Within PET-OMat-S (machine-learned potential), HfMoN2 in P-6 is found to have a C44 of 146.5 GPa, an isotropic Poisson ratio (VRH) of 0.289, a polycrystalline longitudinal sound velocity of 6.476 km s⁻¹, a polycrystalline shear wave velocity of 3.527 km s⁻¹ and an elastic Debye temperature θD of 517.0 K.
Within BLYP, SrHfSi3O9 in No. 188 is found to have a formation energy of -3.12 eV/atom.